aqueous-phase reaction of HF2⁻ and NH4⁺ with the silicon cluster model Si(SiH3)2F-SiH3 that breaks the Si–Si bond, associative reaction path, 1 M etchant as a preformed complex, 3 added explicit waters
functional: ωB97M-V/SMD//B3LYP-D4
remark: this method missed its lab check
electronic energy of the reactant complex relative to the separated reactants: -48.4 kJ/mol
electronic energy of the intermediate relative to the separated reactants (adduct): -41.9 kJ/mol
electronic energy of the second transition state relative to the separated reactants (Si-Si breaks and 2 H transfers): 34.4 kJ/mol
electronic energy of the product complex relative to the separated reactants: -152.6 kJ/mol

oxidation of the Si–H bond in Si(OH)3-H by H2SO5 in aqueous solution, 3 additional explicit water molecules, 1 M preassociated etchant, stepwise oxidation
functional: ωB97M-V/SMD//B3LYP-D4
remark: this method missed its lab check
electronic energy of the reactant complex relative to the separated reactants: -42.7 kJ/mol
electronic energy of the first transition state relative to the separated reactants (Si-O forms and 2 H transfers): 11.5 kJ/mol
electronic energy of the intermediate relative to the separated reactants (adduct): -4.8 kJ/mol
electronic energy of the second transition state relative to the separated reactants (H-O forms, Si-H breaks, O-O breaks and 2 H transfers): 51.7 kJ/mol
electronic energy of the product complex relative to the separated reactants: -506.8 kJ/mol

Ge-H cleavage, Ge(GeH3)3-H cluster for Ge, HF2⁻ with NH4⁺, aqueous, 3 extra explicit H2O, [preassociated etchant] = 1 M, direct route, no adduct
functional: ωB97M-V/SMD//B3LYP-D4
remark: this method missed its lab check
electronic energy of the reactant complex relative to the separated reactants: -36.5 kJ/mol
electronic energy of the transition state relative to the separated reactants (Ge-F forms, Ge-H breaks and H transfer): 83.0 kJ/mol
electronic energy of the product complex relative to the separated reactants: -18.0 kJ/mol

H2O2 cleavage of the Ga-N bond in GaF2(H2O)-NHGa(OH)2(H2O), a cluster model of GaN, in aqueous solution, with the O-O bond of H2O2 left intact, 3 extra explicit H2O, [etchant] = 1 M, incoming ligand coordinates to the metal first
functional: ωB97M-V/SMD//B3LYP-D4
remark: this method missed its lab check; includes the metal's uptake of water; the metal may hold too few waters; forms with a further bridge, which can be much lower, were left out
electronic energy of the reactant complex relative to the separated reactants: -86.8 kJ/mol
electronic energy of the first transition state relative to the separated reactants (2 Ga-O bonds form and H transfer): -43.8 kJ/mol
electronic energy of the intermediate relative to the separated reactants (with the bond whole and a new group other than water on the metal): -74.7 kJ/mol
electronic energy of the second transition state relative to the separated reactants (Ga-N breaks): -9.8 kJ/mol
electronic energy of the product complex relative to the separated reactants: -91.5 kJ/mol

Zn–Se oxidation by Br2(aq) in ZnSe modeled as the Zn(OH)(H2O)2-SeH cluster, 3 additional explicit water molecules, 1 M etchant, stepwise oxidation
functional: ωB97M-V/SMD//B3LYP-D4
remark: this method missed its lab check; includes the metal's uptake of water; the metal may hold too few waters
electronic energy of the reactant complex relative to the separated reactants: -69.1 kJ/mol
electronic energy of the first transition state relative to the separated reactants (Se-Br forms): -64.3 kJ/mol
electronic energy of the intermediate relative to the separated reactants (with the bond whole and no new group other than water on the metal): -130.7 kJ/mol
electronic energy of the second transition state relative to the separated reactants (Zn-Se breaks and Br-Br breaks): -141.1 kJ/mol
electronic energy of the product complex relative to the separated reactants: -196.3 kJ/mol

F⁻-induced Zr–O bond scission in the ZrO2 model cluster Zr(OH)3-OZr(OH)3 in water, no extra explicit waters, [etchant] = 1 mol/L, route where the incoming group first coordinates the metal
functional: ωB97M-V/SMD//B3LYP-D4
remark: this method missed its lab check; includes the metal's uptake of water; the metal may hold too few waters; with so few waters the separated reactants lie too high, so the etchant seems too reactive; forms with a further bridge, which can be much lower, were left out
electronic energy of the reactant complex relative to the separated reactants: -71.9 kJ/mol
electronic energy of the first transition state relative to the separated reactants (Zr-F forms): -66.4 kJ/mol
electronic energy of the intermediate relative to the separated reactants (with the bond whole and a new group other than water on the metal): -136.3 kJ/mol
electronic energy of the second transition state relative to the separated reactants (Zr-O breaks): -51.5 kJ/mol
electronic energy of the product complex relative to the separated reactants: -52.0 kJ/mol

aqueous cleavage of the Si-O bond of Si(CH3)2-O in the ring Si(CH3)2O(SiH2O) (a cluster model of a low-k organosilicate) by HF with H3O⁺, associative reaction path, 1 M etchant as a preformed complex, 3 added explicit waters
functional: ωB97M-V/SMD//B3LYP-D4
remark: this method missed its lab check
electronic energy of the reactant complex relative to the separated reactants: -37.4 kJ/mol
electronic energy of the first transition state relative to the separated reactants (Si-F forms and H transfer): -27.4 kJ/mol
electronic energy of the first intermediate relative to the separated reactants (adduct): -37.0 kJ/mol
electronic energy of the second transition state relative to the separated reactants (H transfer): -29.0 kJ/mol
electronic energy of the second intermediate relative to the separated reactants (adduct): -37.2 kJ/mol
electronic energy of the third transition state relative to the separated reactants (Si-O breaks): -34.8 kJ/mol

the aqueous cleavage of the B-O bond of B(OH)2-OSi(OH)3 (a cluster model of borosilicate glass) by HF, 2 further explicit waters, etchant at 1 mol/L, associative path
functional: ωB97M-V/SMD//B3LYP-D4
remark: this method missed its lab check
electronic energy of the reactant complex relative to the separated reactants: -39.3 kJ/mol
electronic energy of the first transition state relative to the separated reactants (B-F forms and H transfer): -7.4 kJ/mol
electronic energy of the first intermediate relative to the separated reactants (adduct): -38.6 kJ/mol
electronic energy of the second transition state relative to the separated reactants (H transfer): -19.7 kJ/mol
electronic energy of the second intermediate relative to the separated reactants (adduct): -25.2 kJ/mol
electronic energy of the third transition state relative to the separated reactants (B-O breaks): -24.2 kJ/mol

reaction of Si(OH)2F-OH with HF and H3PO4 in water that cleaves its Si-O bond, associative reaction path, 1 M etchant as a preformed complex, 3 added explicit waters
functional: ωB97M-V/SMD//B3LYP-D4
remark: this method missed its lab check
electronic energy of the reactant complex relative to the separated reactants: -43.0 kJ/mol
electronic energy of the first transition state relative to the separated reactants (Si-F forms and H transfer): -26.3 kJ/mol
electronic energy of the first intermediate relative to the separated reactants (adduct): -60.4 kJ/mol
electronic energy of the second transition state relative to the separated reactants (H transfer): -43.5 kJ/mol
electronic energy of the second intermediate relative to the separated reactants (adduct): -48.3 kJ/mol
electronic energy of the third intermediate relative to the separated reactants (adduct): -60.6 kJ/mol

aqueous cleavage of the Si-O bond of Si(OH)2F-OH by F⁻ with NH4⁺, associative reaction path, 1 M etchant as a preformed complex, 3 added explicit waters
functional: ωB97M-V/SMD//B3LYP-D4
remark: this method missed its lab check
electronic energy of the reactant complex relative to the separated reactants: -63.4 kJ/mol
electronic energy of the first transition state relative to the separated reactants (Si-F forms): -45.2 kJ/mol
electronic energy of the first intermediate relative to the separated reactants (adduct): -78.1 kJ/mol
electronic energy of the second transition state relative to the separated reactants (2 H transfers): -11.9 kJ/mol
electronic energy of the third transition state relative to the separated reactants (Si-O breaks and H transfer): -14.2 kJ/mol
electronic energy of the product complex relative to the separated reactants: -48.6 kJ/mol

silicon–carbon bond rupture by HF together with a second HF in water for the Si(OSiH3)2(OH)–CH3 cluster representing a low-k organosilicate, associative reaction path, 1 M etchant as a preformed complex, 3 added explicit waters
functional: ωB97M-V/SMD//B3LYP-D4
remark: this method missed its lab check
electronic energy of the reactant complex relative to the separated reactants: -32.3 kJ/mol
electronic energy of the first transition state relative to the separated reactants (Si-F forms and H transfer): -1.4 kJ/mol
electronic energy of the intermediate relative to the separated reactants (adduct): -16.4 kJ/mol
electronic energy of the second transition state relative to the separated reactants (Si-C breaks and 2 H transfers): 99.2 kJ/mol
electronic energy of the product complex relative to the separated reactants: -135.6 kJ/mol

Zn-O bond cleavage in Zn(OH)(H2O)2-OIn(OH)2(H2O) (a cluster model for In, Ga, Zn or Sn oxides such as IGZO or ITO) by aqueous H3PO4, 3 extra explicit H2O, [etchant] = 1 M, incoming ligand coordinates to the metal first
functional: ωB97M-V/SMD//B3LYP-D4
remark: this method missed its lab check; includes the metal's uptake of water; the metal may hold too few waters; forms with a further bridge, which can be much lower, were left out
electronic energy of the reactant complex relative to the separated reactants: -150.8 kJ/mol
electronic energy of the second transition state relative to the separated reactants (Zn-O breaks and H transfer): -129.1 kJ/mol

the aqueous cleavage of the Si-H bond of SiH2(SiH3)-H (a cluster model of silicon) by water (helped by H3PO4), 3 further explicit waters, etchant at 1 mol/L, direct path with no adduct
functional: ωB97M-V/SMD//B3LYP-D4
remark: this method missed its lab check
electronic energy of the reactant complex relative to the separated reactants: -21.4 kJ/mol
electronic energy of the transition state relative to the separated reactants (Si-O forms, Si-H breaks and 3 H transfers): 85.6 kJ/mol
electronic energy of the product complex relative to the separated reactants: -54.3 kJ/mol